Relaxed structures from a DFT study of an ordered monolayer of the phosphonic acid C2H7O3P (R-PO(OH)2 → RPO3H* + ½ H2, R = ethyl) on bare Ag(111)

They can include metastable forms, forms that only their symmetry keeps from distorting, and reference structures, such as a clean host or a free molecule. Many lattices were held, and may come from another functional. Learned potentials proposed many of the starting structures, and made any amorphous part.

A slab (12 Ag, 2 C, 6 H, 3 O and 1 P atoms), relaxed in rev-vdW-DF2 with the first 6 atoms held:
24
Lattice="-4.3238 2.4964 0 0 -4.9927 0 0 0 30" pbc="T T F"
Ag 0 -3.328 1
Ag -1.441 -0.832 1
Ag -2.882 1.664 1
Ag -2.883 -1.664 3.354
Ag 0 -1.664 3.354
Ag -1.441 0.832 3.354
Ag -0.002 -4.991 5.733
Ag -1.441 -2.493 5.741
Ag -2.88 -0.003 5.736
Ag -2.867 -3.329 8.044
Ag -0.007 -3.313 8.082
Ag -1.447 -0.834 8.08
O -3.092 1.576 10.247
O -1.345 -0.605 10.358
O -4.098 -1.102 10.584
H -3.137 -0.807 10.626
P -4.286 2.29 10.856
H -2.034 -2.845 12.727
C -4.208 2.094 12.655
H -0.013 -1.482 12.839
H -2.803 -1.295 13.123
H -0.755 0.112 13.094
C -2.891 -2.386 13.243
H -2.823 -2.615 14.318

A slab (12 Ag, 2 C, 6 H, 3 O and 1 P atoms), relaxed in rev-vdW-DF2 with the first 6 atoms held:
24
Lattice="-4.3238 2.4964 0 0 -4.9927 0 0 0 30" pbc="T T F"
Ag 0 -3.328 1
Ag -1.441 -0.832 1
Ag -2.882 1.664 1
Ag -2.883 -1.664 3.354
Ag 0 -1.664 3.354
Ag -1.441 0.832 3.354
Ag -0.01 -4.98 5.725
Ag -1.436 -2.488 5.735
Ag -2.875 -0.013 5.748
Ag -2.842 -3.308 8.006
Ag -0.005 -3.287 8.088
Ag -1.45 -0.803 8.134
O -3.974 1.634 9.956
O -0.488 -3.472 10.425
H -1.676 -2.314 10.774
P -3.905 -2.122 10.859
O -2.383 -1.594 10.869
H -3.208 0.487 12.428
H -0.971 -0.519 12.545
C -4.271 2.383 12.562
C -3.27 1.356 13.1
H -2.261 -3.202 13.178
H -4.281 -1.694 13.177
H -3.566 1.008 14.102

A slab (12 Ag, 2 C, 6 H, 3 O and 1 P atoms), relaxed in rev-vdW-DF2 with the first 6 atoms held:
24
Lattice="-4.3238 2.4964 0 0 -4.9927 0 0 0 30" pbc="T T F"
Ag 0 -3.328 1
Ag -1.441 -0.832 1
Ag -2.882 1.664 1
Ag -2.883 -1.664 3.354
Ag 0 -1.664 3.354
Ag -1.441 0.832 3.354
Ag -1.454 -2.494 5.72
Ag -2.863 -0.003 5.747
Ag -0.001 -0.005 5.73
Ag -0.006 -3.381 8.005
Ag -2.88 -3.324 8.073
Ag -1.461 -0.834 8.13
O -0.635 -2.42 9.958
O -3.305 -2.999 10.389
H -2.909 -1.385 10.763
P -3.849 0.645 10.848
O -2.637 -0.416 10.876
H -1.02 -1.098 12.511
C -0.114 -1.724 12.553
H -0.426 -2.737 12.859
H -3.114 -2.616 13.214
H -2.48 0.745 13.533
C -3.397 1.356 13.514
H -3.796 1.398 14.54

A slab (28 Ag, 4 C, 12 H, 6 O and 2 P atoms), relaxed in rev-vdW-DF2 with the first 14 atoms held:
52
Lattice="-10.089 -2.4964 0 0 -4.9927 0 0 0 30" pbc="T T F"
Ag -7.206 -5.825 1
Ag -4.324 -5.825 1
Ag -8.648 -3.328 1
Ag -5.765 -3.328 1
Ag -2.882 -3.328 1
Ag 0 -3.328 1
Ag -1.441 -0.832 1
Ag -8.648 -6.657 3.354
Ag -7.206 -4.161 3.354
Ag -4.324 -4.161 3.354
Ag -1.441 -4.161 3.354
Ag -5.765 -1.664 3.354
Ag -2.883 -1.664 3.354
Ag 0 -1.664 3.354
Ag -8.683 -5.01 5.701
Ag -5.776 -5.004 5.729
Ag -7.241 -2.515 5.691
Ag -4.343 -2.496 5.729
Ag -1.473 -2.522 5.741
Ag -0.045 -0.018 5.734
Ag -2.919 -5.029 5.757
Ag -7.249 -5.835 8.031
Ag -8.657 -3.351 8.039
Ag -5.843 -3.361 8.02
Ag -2.874 -3.347 8.045
Ag -0.001 -3.368 8.068
Ag -1.462 -0.865 8.105
Ag -4.358 -5.822 8.156
O -5.332 -2.106 9.947
O -3.638 -4.047 10.069
O -9.588 -5.653 10.4
O -1.347 -1.325 10.402
H -9.253 -7.246 10.648
O -8.959 -3.225 10.594
P -4.447 -3.001 10.854
P -0.007 -1.823 10.95
H -2.706 -1.713 11.218
H -6.183 -4.471 11.463
O -3.492 -2.089 11.74
C -5.514 -3.821 12.056
H -6.931 -2.183 12.294
H -4.875 -4.488 12.658
C -0.105 -1.892 12.753
C -6.311 -2.841 12.922
H -1.368 -5.119 12.975
H -0.886 -2.635 12.986
H -9.233 -4.786 13.121
H -9.714 -7.301 13.201
C -0.432 -0.537 13.386
H -5.64 -2.213 13.527
H -6.979 -3.387 13.609
H -0.553 -0.639 14.475

A slab (28 Ag, 4 C, 12 H, 6 O and 2 P atoms), relaxed in rev-vdW-DF2 with the first 14 atoms held:
52
Lattice="-10.089 -2.4964 0 0 -4.9927 0 0 0 30" pbc="T T F"
Ag -7.206 -5.825 1
Ag -4.324 -5.825 1
Ag -8.648 -3.328 1
Ag -5.765 -3.328 1
Ag -2.882 -3.328 1
Ag 0 -3.328 1
Ag -1.441 -0.832 1
Ag -8.648 -6.657 3.354
Ag -7.206 -4.161 3.354
Ag -4.324 -4.161 3.354
Ag -1.441 -4.161 3.354
Ag -5.765 -1.664 3.354
Ag -2.883 -1.664 3.354
Ag 0 -1.664 3.354
Ag -8.686 -4.998 5.697
Ag -5.79 -5.013 5.72
Ag -2.92 -5.007 5.737
Ag -0.031 -4.995 5.738
Ag -7.228 -2.517 5.696
Ag -4.351 -2.525 5.744
Ag -1.47 -2.509 5.742
Ag -7.233 -5.868 7.978
Ag -8.718 -3.31 8.03
Ag -4.367 -5.834 8.069
Ag -5.775 -3.355 8.085
Ag -2.9 -3.342 8.091
Ag -0.054 -3.308 8.115
Ag -1.467 -0.825 8.094
O -8.596 -5.735 9.949
O -7.221 -3.566 9.911
O -2.783 -3.132 10.449
O -4.588 -1.263 10.364
P -7.834 -4.682 10.782
H -2.433 -4.741 10.757
O -2.127 -0.715 10.768
P -3.3 -1.804 10.999
H -5.927 -5.762 11.146
H -9.636 -3.302 11.415
O -6.713 -5.381 11.665
C -8.944 -3.941 11.991
H -0.249 -3.107 12.174
H -8.333 -3.27 12.619
C -9.714 -4.97 12.824
C -3.539 -1.95 12.786
H -4.42 -2.602 12.919
H -4.597 -5.056 13.099
H -2.667 -2.494 13.184
H -9.03 -5.624 13.387
H -2.836 -4.969 13.391
C -3.73 -5.602 13.5
H -0.282 -1.965 13.548
H -3.901 -5.763 14.575

A slab (28 Ag, 4 C, 12 H, 6 O and 2 P atoms), relaxed in rev-vdW-DF2 with the first 14 atoms held:
52
Lattice="-10.089 -2.4964 0 0 -4.9927 0 0 0 30" pbc="T T F"
Ag -7.206 -5.825 1
Ag -4.324 -5.825 1
Ag -8.648 -3.328 1
Ag -5.765 -3.328 1
Ag -2.882 -3.328 1
Ag 0 -3.328 1
Ag -1.441 -0.832 1
Ag -8.648 -6.657 3.354
Ag -7.206 -4.161 3.354
Ag -4.324 -4.161 3.354
Ag -1.441 -4.161 3.354
Ag -5.765 -1.664 3.354
Ag -2.883 -1.664 3.354
Ag 0 -1.664 3.354
Ag -5.793 -5.021 5.717
Ag -2.906 -5.014 5.709
Ag -4.359 -2.53 5.711
Ag -1.462 -2.511 5.709
Ag -0.017 -0.015 5.725
Ag -8.664 -4.986 5.764
Ag -7.237 -2.49 5.751
Ag -4.314 -5.903 8.028
Ag -5.781 -3.336 8.033
Ag -0.034 -3.307 8.04
Ag -1.49 -0.853 8.041
Ag -7.229 -5.833 8.136
Ag -2.906 -3.389 8.06
Ag -8.67 -3.312 8.121
O -6.274 -4.483 9.992
O -0.561 -3.42 10.315
O -8.777 -2.719 10.337
O -4.39 -1.211 10.361
O -1.171 -0.866 10.513
H -0.883 -1.838 10.59
P -5.074 -4.92 10.846
H -4.245 -2.798 10.754
P -0.037 -4.753 10.865
O -3.964 -3.767 10.87
H -7.029 -1.763 11.974
C -5.637 -5.157 12.553
C -0.004 -4.67 12.672
C -6.294 -6.524 12.763
H -6.344 -4.339 12.76
H -5.53 -2.32 12.752
H -9.352 -6.394 12.933
H -8.807 -3.914 12.922
H -0.994 -4.305 12.994
H -0.455 -1.757 13.135
H -4.767 -5.025 13.218
C -9.751 -3.515 13.325
H -6.803 -6.563 13.74
H -9.645 -3.405 14.415

A slab (28 Ag, 4 C, 12 H, 6 O and 2 P atoms), relaxed in rev-vdW-DF2 with the first 14 atoms held:
52
Lattice="-10.089 -2.4964 0 0 -4.9927 0 0 0 30" pbc="T T F"
Ag -7.206 -5.825 1
Ag -4.324 -5.825 1
Ag -8.648 -3.328 1
Ag -5.765 -3.328 1
Ag -2.882 -3.328 1
Ag 0 -3.328 1
Ag -1.441 -0.832 1
Ag -8.648 -6.657 3.354
Ag -7.206 -4.161 3.354
Ag -4.324 -4.161 3.354
Ag -1.441 -4.161 3.354
Ag -5.765 -1.664 3.354
Ag -2.883 -1.664 3.354
Ag 0 -1.664 3.354
Ag -8.681 -5.013 5.727
Ag -5.806 -5.012 5.722
Ag -2.917 -4.996 5.732
Ag -4.356 -2.516 5.739
Ag -1.477 -2.505 5.701
Ag -0.024 -0.014 5.701
Ag -7.234 -2.522 5.757
Ag -0.037 -3.364 8.012
Ag -1.519 -0.811 8.016
Ag -7.26 -5.853 8.076
Ag -4.356 -5.831 8.069
Ag -8.663 -3.354 8.084
Ag -5.79 -3.341 8.085
Ag -2.936 -3.317 8.115
O -0.023 -0.881 9.907
O -1.385 -3.057 9.972
O -7.324 -5.465 10.387
O -5.503 -3.604 10.452
O -4.854 -6.027 10.664
H -5.149 -2.005 10.695
P -0.63 -1.991 10.793
P -6.01 -4.943 10.982
H -8.72 -5.327 11.17
H -2.456 -0.635 11.404
O -9.586 -5.159 11.679
C -1.752 -1.249 11.991
H -3.098 -2.948 12.202
H -1.15 -0.558 12.606
C -6.179 -4.872 12.781
C -2.5 -2.28 12.842
H -7.471 -6.617 12.998
H -6.966 -4.126 12.983
H -5.232 -4.472 13.182
H -5.735 -1.967 13.229
C -6.53 -6.223 13.41
H -1.803 -2.899 13.427
H -3.181 -1.775 13.546
H -6.654 -6.119 14.499

A slab (16 Ag, 2 C, 6 H, 3 O and 1 P atoms), relaxed in rev-vdW-DF2 with the first 8 atoms held:
28
Lattice="-5.7651 0 0 0 -4.9927 0 0 0 30" pbc="T T F"
Ag -2.882 -3.328 1
Ag 0 -3.328 1
Ag -4.324 -0.832 1
Ag -1.441 -0.832 1
Ag -4.324 -4.161 3.354
Ag -1.441 -4.161 3.354
Ag -2.883 -1.664 3.354
Ag 0 -1.664 3.354
Ag -2.89 -4.991 5.741
Ag -0.003 -4.982 5.729
Ag -4.326 -2.482 5.701
Ag -1.44 -2.472 5.727
Ag -0.001 -3.35 8.017
Ag -2.872 -3.317 8.04
Ag -4.31 -0.818 8.075
Ag -1.472 -0.803 8.099
O -4.942 -2.307 9.941
O -1.002 -0.523 10.391
H -1.1 -3.857 10.941
P -0.251 -1.762 10.904
O -1.322 -2.911 11.207
H -4.381 -4.433 11.711
H -3.256 -0.812 11.658
C -4.058 -0.345 12.249
C -5.218 -1.328 12.466
H -4.861 -2.263 12.929
H -0.233 -0.908 13.125
H -3.632 -0.029 13.215

A slab (16 Ag, 2 C, 6 H, 3 O and 1 P atoms), relaxed in rev-vdW-DF2 with the first 8 atoms held:
28
Lattice="-5.7651 0 0 0 -4.9927 0 0 0 30" pbc="T T F"
Ag -2.882 -3.328 1
Ag 0 -3.328 1
Ag -4.324 -0.832 1
Ag -1.441 -0.832 1
Ag -4.324 -4.161 3.354
Ag -1.441 -4.161 3.354
Ag -2.883 -1.664 3.354
Ag 0 -1.664 3.354
Ag -2.885 -4.971 5.728
Ag -0.005 -4.98 5.702
Ag -4.335 -2.497 5.746
Ag -1.449 -2.488 5.732
Ag -1.447 -0.855 8.01
Ag -4.317 -0.823 8.047
Ag -5.758 -3.318 8.083
Ag -2.919 -3.302 8.105
O -0.664 -4.816 9.94
O -2.509 -3.063 10.426
P -1.758 -4.314 10.903
H -2.591 -1.434 10.911
O -2.832 -0.48 11.142
H -0.28 -3.123 12.295
H -5.249 -0.545 12.394
C -0.979 -3.954 12.492
C -0.241 -0.16 13.095
H -1.764 -3.575 13.168
H -0.943 -0.971 13.341
H -5.491 -4.86 14.022

A slab (16 Ag, 2 C, 6 H, 3 O and 1 P atoms), relaxed in rev-vdW-DF2 with the first 8 atoms held:
28
Lattice="-5.7651 0 0 0 -4.9927 0 0 0 30" pbc="T T F"
Ag -2.882 -3.328 1
Ag 0 -3.328 1
Ag -4.324 -0.832 1
Ag -1.441 -0.832 1
Ag -4.324 -4.161 3.354
Ag -1.441 -4.161 3.354
Ag -2.883 -1.664 3.354
Ag 0 -1.664 3.354
Ag -2.878 -4.986 5.719
Ag -0.005 -4.983 5.729
Ag -4.323 -2.472 5.721
Ag -1.449 -2.483 5.724
Ag -2.863 -3.286 8.013
Ag 0 -3.314 8.047
Ag -4.324 -0.832 8.072
Ag -1.4 -0.835 8.091
O -3.693 -4.308 9.931
O -1.87 -1.099 10.389
P -2.623 -4.853 10.899
H -1.773 -2.759 10.938
O -1.552 -3.705 11.205
H -5.387 -0.799 11.634
H -4.268 -2.175 11.697
C -4.593 -1.268 12.232
C -3.431 -0.29 12.457
H -3.788 -4.346 12.916
H -2.658 -0.712 13.121
H -5.027 -1.582 13.193
